DFT results

Experimentally, HfO2 (P21/c) has a band gap of 5.7 eV (monoclinic).
Q: What does HSE06 give for monoclinic HfO2?
A: The theoretical bandgap is 5.69 eV.

Q: What does r2SCAN with HSE06 band edges give for Pd on InGaAs2(110) (remark: this method failed a lab check: a barrier's change between two contacts on one III–V crystal; this method failed a lab check: a barrier's change between two nitrides or other such compounds on Si or Ge)?
A: The n-type Schottky barrier is 0.0690 eV and the p-type Schottky barrier is 0.450 eV.

Q: What does r2SCAN+rVV10 give for a Fm-3m Ag(100)/P-6m2 MoP(10-11) stack, lattice match 3?
A: The W_sep is 2.24 J/m2, the shortest nearest-neighbour distance across the interface is 2.50 Å and the work function difference (film minus the substrate) is -0.149 eV.

Q: What does r2SCAN+rVV10 give for a P63mc AlN(0001)B/6H SiC(0001)A stack, lattice match 3?
A: The W_sep is 7.21 J/m2, the shortest nearest-neighbour distance across the interface is 1.82 Å and the interface dipole is -1.73 eV.